First-principles data

Mg₂SnP₂Te (P3) / r²SCANh / calculated smallest direct gap: 1.39 eV / ρ: 3.60 g/cm3 / decomposition energy ΔE_d (compound minus competing phases): 78 meV per atom
K2IrInH6 (Fm-3m) / r²SCANh / calculated smallest direct gap: 1.63 eV / calculated electronic band gap E_g with SOC included: 1.60 eV / ρ: 4.76 g/cm3 / decomposition energy ΔE_d (compound minus competing phases): 74 meV per atom
Re₂SiAs₂ (P4̄c2) / hybrid DFT (HSE06) / calculated smallest direct gap: 0.98 eV
KSi₃O₂N₃ (R3) / hybrid DFT (HSE06) / calculated smallest direct gap: 6.05 eV
SrFe₂O₄ (Cm) / DFT (r2SCAN) / calculated smallest direct gap: 2.57 eV
SrCaNCl (R3̄m) / hybrid DFT (HSE06) / calculated smallest direct gap: 3.13 eV
AgCoCl₃ (R3̄c) / hybrid DFT (HSE06) / calculated smallest direct gap: 3.81 eV
Li₂MnBr₄ (Cmmm) / r²SCAN+rVV10 / calculated smallest direct gap: 3.22 eV